According to HSE06@PBE, a 2D sheet of BiSb₅Te₉ (uniaxial Δa/a_0 = +0.5%, with a the shortest lattice vector) has an IP of 5.27 eV. According to r²SCAN+rVV10, a 2D sheet of BN has an IP of 6.04 eV. According to HSEsol, a 2D sheet of MoSe₄W has an IP of 5.68 eV. According to revPBE, a sheet of TiSnS4 (+1.5% biaxial strain in its plane) has an IP of 6.48 eV. According to r²SCAN, a 2D sheet of As₂O₃ has an IP of 6.36 eV. At the r²SCAN level, a 2D sheet of SSeW (under an in-plane biaxial strain of -1%) (remark: doubtful) shows an IP of 5.94 eV. At the RPBE level, a 2D sheet of MoS₄Se₂W₂ (under an in-plane biaxial strain of +1%) (remark: doubtful) shows an IP of 5.77 eV. At the PBEsol level, a 2D sheet of MoSeTe (remark: doubtful) shows an IP of 4.85 eV. According to AM05, a 2D sheet of GaGe₂S₅Sb (constrained to the ScGe₂SbS₅ lattice) (remark: doubtful) has an IP of 5.34 eV. According to optB86b-vdW, a 2D sheet of Bi₄GeSnTe₈ (+2% in-plane uniaxial strain perpendicular to the shortest lattice vector) (remark: doubtful: the k-points may have missed a band edge, or a crossing of bands) has an IP of 5.28 eV. At the PBEsol level, a 2D sheet of BiInSb₂Te₆ (under an in-plane biaxial strain of +2.4%) (remark: doubtful) shows an IP of 5.16 eV. According to HSEsol, a 2D sheet of Bi₂GeSe₂Te₂ (remark: doubtful) has an IP of 6.32 eV. At the r²SCAN level, a 2D sheet of MoS₂Te₂W (under an in-plane biaxial strain of +4.8%) shows an IP of 5.24 eV. At the rSCAN level, a 2D sheet of O₄PbSn₃ (+0.8% in-plane uniaxial strain perpendicular to the shortest lattice vector) (remark: doubtful) shows an IP of 5.76 eV. According to HSE06@PBE, a 2D sheet of GaInSSe (under an in-plane biaxial strain of +1.5%) has an IP of 6.50 eV. At the r²SCAN level, a sheet of TiCl3 shows an IP of 5.76 eV. At the HSE06@PBE level, a sheet of ZrPtSe2Te2 (+3% biaxial strain in its plane) (remark: doubtful) shows an IP of 5.32 eV. According to HSEsol, a 2D sheet of BiSbTe₃ has an IP of 5.46 eV. According to PW91, a 2D sheet of GeSb₂SeTe₃ (remark: doubtful) has an IP of 5.15 eV. According to PBE, a 2D sheet of Pt₂S₆Sn has an IP of 6.41 eV. At the RPBE level, a 2D sheet of InSbSe₃ (remark: doubtful) shows an IP of 5.39 eV. At the PBEsol level, a 2D sheet of Bi₃SbSe₆ shows an IP of 5.76 eV. According to PBE+D3(BJ), a 2D sheet of Al₂SSe (remark: doubtful) has an IP of 6.08 eV. At the r²SCAN level, a 2D sheet of Se₃TeW₂ (remark: doubtful) shows an IP of 5.40 eV. According to LAK, a 2D sheet of Se₆Sn₂Ti (+3% uniaxial strain along the shortest lattice vector, other dimensions fixed) has an IP of 6.21 eV. According to r²SCAN, a 2D sheet of AsBi₃Se₆ (+4.8% uniaxial strain along the shortest lattice vector, other dimensions fixed) (remark: doubtful) has an IP of 6.23 eV. At the HSE06 level, a 2D sheet of GaInSeTe (remark: doubtful) shows an IP of 5.88 eV. At the PBE level, a 2D sheet of BiSbSe₃ shows an IP of 5.64 eV. At the PBE level, a 2D sheet of PtSe₄Sn shows an IP of 5.50 eV. At the HSE06@PBE level, a 2D sheet of GeS (under an in-plane biaxial strain of +1.5%) shows an IP of 5.08 eV. According to r²SCAN, a 2D sheet of GeSe has an IP of 4.64 eV. At the LAK level, a 2D sheet of BiSb₃Te₆ (under an in-plane biaxial strain of +1%) shows an IP of 5.03 eV.